Crystal  Space group  System  Method  Remark  Result
rhombohedral lanthanum aluminate  R-3c, No. 167  F-N pair (F_O–N_O)  PBE0  the host may rearrange around F_O–N_O(+3); the host may rearrange around F_O–N_O(+2)  triple donor level (3+/2+) above E_v 1.52 eV
double perovskite Ba2DySbO6  -  O vacancy  DD-RSH-CAM  further charges may be stable; 4f levels left out  transition level (2+/0) above E_v 3.73 eV; transition level (2+/0) below E_c 3.34 eV
ilmenite-type TiSnO3  R-3, No. 148  Nb replacing Ti  r2SCAN+rVV10 with HSE06 band edges  -  donor level (1+/0) above E_v 1.20 eV; donor level (1+/0) below E_c 0.69 eV; acceptor level (0/1-) below E_c 0.45 eV
indium gallium zinc oxide  R3m, No. 160  Pt replacing Zn  r2SCAN with HSE06 band edges  -  double donor level (2+/1+) above E_v 1.42 eV; double donor level (2+/1+) below E_c 1.59 eV; donor level (1+/0) above E_v 2.24 eV; donor level (1+/0) below E_c 0.76 eV
zinc-blende AlAs  F-43m  interstitial Al  r2SCAN with HSE06 band edges  -  transition level (3+/1+) above E_v 0.86 eV; transition level (3+/1+) below E_c 1.23 eV
BiScTe3  R3m, No. 160  H interstitial defect  HSE06 hybrid DFT  -  transition level (1+/1-) above E_v 0.80 eV; transition level (1+/1-) below E_c 0.48 eV
X1 phase yttrium orthosilicate  -  Fe replacing Y, at (0.03, 0.13, 0.23) on a 4e lattice site  r2SCAN with HSE06 band edges  -  triple donor level (3+/2+) above E_v 0.15 eV; double donor level (2+/1+) above E_v 0.99 eV
stannite CuZn2InS4  I-42m  S vacancy  DD-RSH-CAM  -  transition level (2+/0) above E_v 0.91 eV; transition level (2+/0) below E_c 1.80 eV
CaPt3O6  Cmmm, No. 65  Cl replacing O, 8p site (0.21, 0.37, 0)  HSE06 hybrid DFT  further charges may be stable  donor level (1+/0) above E_v 0.58 eV; donor level (1+/0) below E_c 0.52 eV
Ti(SeO3)2  P2_1/c, No. 14  N replacing O, at (0.26, 0.16, 0.17) on a 4e lattice site  r2SCAN with HSE06 band edges  further charges may be stable  transition level (3+/1-) above E_v 1.76 eV; transition level (3+/1-) below E_c 2.26 eV
BaV2TeO8  P21/c  V on Te's site  DD-RSH-CAM  -  donor level (1+/0) above E_v 1.25 eV
Mg2B24C  P-4n2, No. 118  C vacancy  r2SCAN with HSE06 band edges  -  acceptor level (0/1-) above E_v 1.18 eV; double acceptor level (1-/2-) above E_v 2.16 eV; double acceptor level (1-/2-) below E_c 1.23 eV
B6P  R-3m  interstitial H  HSE06 hybrid DFT  -  transition level (1+/1-) above E_v 2.33 eV; transition level (1+/1-) below E_c 0.89 eV
melt-quenched amorphous O60Zn20Sn20  -  Mn replacing Sn, arithmetic mean over sites  HSE06 hybrid DFT  this method failed its lab check; a learned potential made the glass  acceptor level (0/1-) above E_v 1.43 eV; acceptor level (0/1-) below E_c 1.07 eV
theta-alumina  -  Hf-vacancy pair (Hf_Al–V_O)  PBE0  at or just beyond a band edge in HSE06  transition level (1-/3-) above E_v 7.12 eV; transition level (1-/3-) below E_c 0.21 eV
PKU-5 (Al4B6O15)  -  interstitial B  DD-RSH-CAM  further charges may be stable  donor level (1+/0) above E_v 5.58 eV; donor level (1+/0) below E_c 4.85 eV